Nb2VMo5 (No. 139), point defect Ta_Nb, 25% Ta doping
functional: DFT-LDA
density of states within about 0.4 eV of the Fermi level: 0.642 states/eV per atom

Nb14WFe (No. 123)
functional: HISS
density of states within about 0.4 eV of the Fermi level: 0.926 states/eV per atom

Y5SiTe5 (No. 12)
functional: r2SCAN+SOC
density of states within about 0.4 eV of the Fermi level: 0.245 states/eV per atom

ZrTa2Al4 (No. 139), point defect V_Ta^0, cell size N_atoms = 28
functional: r2SCAN+SOC
density of states within about 0.4 eV of the Fermi level: 0.457 states/eV per atom